When monoclinic TaPtTe4 (No. 10) is calculated with r²SCAN+D3(BJ), the average DOS within approximately ±0.2 eV of the Fermi level is 0.561 states/eV per atom.
We ran PBEsol on cubic TiNbRuAl (No. 216) (at 2.5 GPa) and found that its average DOS within approximately ±0.2 eV of the Fermi level is 1.260 states/eV per atom and its average Fermi velocity is 2.541 10⁵ m/s.
When cubic ErGa3 (No. 221) (at 5 GPa) is calculated with r2SCAN, the average DOS within approximately ±0.2 eV of the Fermi level is 1.915 states/eV per atom, the average Fermi velocity is 1.638 10⁵ m/s, the spin polarization near the Fermi level is -83.71 % and the maximum site-projected spin moment is 2.684 μB.
We ran PBEsol on trigonal AgCuAl (No. 156) (+1.2% uniaxial strain along [0001]) and found that its average DOS within approximately ±0.2 eV of the Fermi level is 0.305 states/eV per atom, its average Fermi velocity is 9.302 10⁵ m/s and its applied uniaxial stress (σ > 0 for tension) is 1.858 GPa.
We ran PBEsol on rhombohedral InSbSe3 (No. 160) (on the lattice of BiSbSe3) and found that its average DOS within approximately ±0.2 eV of the Fermi level is 0.453 states/eV per atom.
When tetragonal tungsten disilicide (No. 139) (-0.5% biaxial strain in the (100) plane) is calculated with WC, the average DOS within approximately ±0.2 eV of the Fermi level is 0.082 states/eV per atom.
When hexagonal NbWIr6 (No. 187) is calculated with rSCAN, the average DOS within approximately ±0.2 eV of the Fermi level is 0.434 states/eV per atom.
When cubic NaAg (No. 227) (on the lattice of NaIn) is calculated with MS2, the average DOS within approximately ±0.2 eV of the Fermi level is 0.335 states/eV per atom and the average Fermi velocity is 8.597 10⁵ m/s.
We ran PBEsol on tetragonal ScCo6InN2 (No. 123) (-2% biaxial strain in the (001) plane) and found that its average DOS within approximately ±0.2 eV of the Fermi level is 0.705 states/eV per atom, its spin polarization near the Fermi level is -18.30 %, its maximum site-projected spin moment is 0.837 μB, its strain energy per atom is 11.89 meV atom⁻¹ and its average in-plane stress (σxx + σyy)/2 (tensile > 0) is -8.601 GPa.
When monoclinic WPtS2Se2 (No. 12) is calculated with r2SCAN, the average DOS within approximately ±0.2 eV of the Fermi level is 0.451 states/eV per atom.
When K (Fm-3m) is calculated with PBE, the average DOS within approximately ±0.2 eV of the Fermi level is 0.768 states/eV per atom, the average Fermi velocity is 8.092 10⁵ m/s and the total energy with respect to the body-centered cubic phase is 0.70 meV atom⁻¹.
When trigonal Hf3CN2 (No. 164) is calculated with PBEsol, the average DOS within approximately ±0.2 eV of the Fermi level is 0.258 states/eV per atom.
We ran rev-vdW-DF2 on CuO (P4/nmm) and found that its average DOS within approximately ±0.2 eV of the Fermi level is 0.491 states/eV per atom and its average Fermi velocity is 4.840 10⁵ m/s.
We ran PBE on tetragonal iron(II) selenide (No. 129) (-1.5% biaxial strain in the (001) plane) (remark: doubtful) and found that its average DOS within approximately ±0.2 eV of the Fermi level is 0.785 states/eV per atom and its average Fermi velocity is 2.466 10⁵ m/s.
When monoclinic AgCu2Al3 (No. 10) (+1.5% shear strain between [100] and [010]) is calculated with PBEsol, the average DOS within approximately ±0.2 eV of the Fermi level is 0.314 states/eV per atom and the strain energy per atom is 0.323 meV atom⁻¹.
When orthorhombic TiTaCu6 (No. 25) (+1.2% shear strain between [100] and [001]) is calculated with r2SCAN, the average DOS within approximately ±0.2 eV of the Fermi level is 0.450 states/eV per atom, the strain energy per atom is 0.272 meV atom⁻¹ and the shearing stress (τ) is 0.540 GPa.